Calculated properties

| formula | space group | system | theory | remark | result | measured |
|---|---|---|---|---|---|---|
| monoclinic Ba2ScP2 | C2/c | As dopant on a P site, 1 of 12 replaced | MS0 | doubtful: it includes the strain energy of another functional's geometry | substitutional energy 0.03 eV | - |
| orthorhombic Ga2AlP2Sb (010) | Imm2 | 12.0 Å slab | PET-MAD-S 1.6 (machine-learned potential) | - | specific surface energy 0.85 J/m² | - |
| Zr3Ti3Ge2P | P-62m | - | mBEEF | - | volume 17.3 Å^3/atom | - |
| CV2 | P-3m1 | - | PBEsol+DMFT | - | long-time d-shell moment in the paramagnet (maximum over sites) 0.068 Bohr magnetons; max. instantaneous d moment 1.771 Bohr magnetons | - |
| rhombohedral RbCrF6 | R-3 | - | DFT-PBEsol | - | ΔHf -2.51 eV atom⁻¹ | - |
| tetragonal IrRh2Zn (100) | I-4m2 | 7.6 Å slab | DFT-HSE06 | - | N(E) within ~0.2 eV of EF 0.547 states/eV per atom | - |
| cubic PdBiTe | P213 | - | DFT-PBEsol | - | N(E) within ~0.4 eV of EF 0.435 states/eV per atom | - |
| monoclinic Ti5CrN6 (010) | C2/m | 8.9 Å slab | DFT-HSE06 | not the ground state | work function Φ 3.09 eV | - |
| orthorhombic Fe7Co | Pmmm | neutral missing Fe atom (site 1 of 5), calculated in a cell of 32 atoms | DFT-r2SCAN | - | N(E) within ~0.4 eV of EF 0.560 states/eV per atom; spin polarization ratio near the Fermi energy -53.05 %; largest atomic spin magnetic moment 2.968 Bohr magnetons | - |
| rhombohedral AlP3 (11-20) | R-3m | 10.6 Å slab | r²SCAN+rVV10 | - | specific surface energy 0.98 J/m² | - |
| monoclinic Y5SiSe5 (010) | C2/m | 8.5 Å slab | r²SCAN+SOC | - | work function Φ 3.24 eV | - |
| monoclinic MoNi4 | C2/m | - | PET-OMat-S (machine-learned potential) | - | VRH shear modulus G 62.72 GPa; isotropic Young's modulus in the Voigt–Reuss–Hill (VRH) scheme 170.5 GPa; Poisson's ratio (Voigt–Reuss–Hill average) 0.359; polycrystalline longitudinal sound velocity 5.571 km s⁻¹; transverse elastic wave velocity in the polycrystal 2.610 km s⁻¹; Debye characteristic temperature from elastic data 382.8 K | Ni0.8Mo0.2 (alloy, Fm-3m): Young's modulus 189 GPa (film, electrodeposited, 29 wt% Mo, about 6 nm grains, nanoindentation) |
| Sr2MgNiIn6 | P-3m1 | - | SevenNet-0 (machine-learned potential) | - | elastic stiffness coefficient c44 11.00 GPa; Poisson's ratio (Voigt–Reuss–Hill average) 0.367; polycrystalline longitudinal sound velocity 3.026 km s⁻¹; transverse elastic wave velocity in the polycrystal 1.387 km s⁻¹; Debye characteristic temperature from elastic data 156.2 K | - |
| SrSn2Se3 | P-3m1 | - | r²SCANh | - | calculated largest gap near EF 0.942 eV; calculated gap between the highest occupied and lowest unoccupied levels 0.942 eV | - |
| monoclinic Hf2ZrS4Te2 | C2/m | 2D sheet, N = 2 layers | HSE12s+SOC | - | CBM depth below vacuum 4.92 eV | - |
| trigonal Ba3MnSb2O6 | P-3 | - | DFT-r2SCAN | - | unit cell dimension a 5.868 Å; c lattice constant 7.010 Å | - |